DFT results

Co4Ge4V3Zr (Pm) | DFT (r2SCAN) | average Zr-site bond length (15 nearest neighbors) 2.899 Å